Computed values

crystal & space group & method & remark & calculated band gap [eV] & measured \\
\hline
SrNdGaGeO6 & P-1 & HSE06 & 4f levels left out & 4.3 & - \\
K2HfO3 & Cmc2_1, orthorhombic & r2SCAN0 & - & 5.7 & - \\
Y9Sn4Se10 & C2/m, monoclinic & r2SCAN & - & 0.0 & - \\
LiSm9Ir4O24 & I4_1, tetragonal & HSE06 & 4f levels left out & 1.7 & - \\
Mn2PdF6 & Cm, monoclinic & r2SCANh & - & 2.2 & - \\
LaMgP2 & P2_1/c, monoclinic & HSE06 & - & 0.3 & - \\
GaTi3Ge3TaO16 & Cmmm, orthorhombic & HSE06 & - & 3.5 & - \\
CuAlSi2P4 & Pc, monoclinic & HSE06 & - & 1.9 & - \\
Bi2Mg6Al3SbTe6 & P31m, trigonal & G0W0 with spin-orbit coupling & - & 1.5 & - \\
Ta2MoO6 & P4_2/mnm, tetragonal & HSE06 & - & 1.2 & - \\
Mg3Al3B10O & R3m, rhombohedral & r2SCAN & - & 0.0 & - \\
SiSe2 & I-4, tetragonal & HSE06 & - & 3.5 & SiSe2 (phase not stated): band gap 2.4 eV \\